GGA-PBE gives a neutral Cl vacancy defect (Vac_Cl) in NiRbCl₃ [P6₃/mmc] (30 atoms per supercell, pure elements as reference) an E_f of 1.76 eV. MACE-MPA-0 (machine-learned potential) predicts that a neutral Cu interstitial in Cd3Ga2O6 [Cm] (33-atom cell, from the pure elements) has an E_f of 0.30 eV.